Task: estimate the HSE06 result for a (11-20)-oriented surface of rhombohedral ordered Cd0.5Zn0.5S [R3m, No. 160] (t_film = 9.8 Å).
Answer: calculated lowest direct band-gap energy E_dir 3.066 eV

Task: estimate the GLLB-SC result for orthorhombic ordered Sn0.5Ge0.5N [Ima2, No. 46].
Answer: calculated lowest direct band-gap energy E_dir 1.950 eV